Calculated properties

At the r2SCAN level, Mo2Mn2ZnAl2B2 (Cmmm) shows a bulk modulus B of 152 GPa.
According to r²SCAN+rVV10, T2-MgAl2C2 has a bulk modulus B of 145 GPa.
At the r2SCAN level, Co5Ti7N6 (P4/mmm) shows a bulk modulus B of 244 GPa.
At the r2SCAN level, Mn3Cu3Ge2 (P-6m2) shows a bulk modulus B of 96 GPa.
At the r²SCAN+U level, La2Cu2O5 (Cc) shows a bulk modulus B of 140 GPa.
According to r²SCAN+U, CuGaCrO4 (C2/c) has a bulk modulus B of 187 GPa.
At the PBEsol level, Co4Pd6Pt4Zn (I4/mmm) shows a bulk modulus B of 226 GPa.
At the r²SCAN+U+rVV10 level, Co(H2PO2)Cl·H2O (Pbca) shows a bulk modulus B of 27 GPa.